At the ωB97M-V//r2SCAN+rVV10 level, the reaction Si3H8 → SiH2(SiH3)* + SiH3* on amorphous HfO2 with 6.7 OH per nm² (1.19 nm² cell) (remark: not checked against measurements; one patch of a glass that a learned potential made; other bonds change too) shows a reaction energy before product desorption, relative to the separated reactants of -0.60 eV.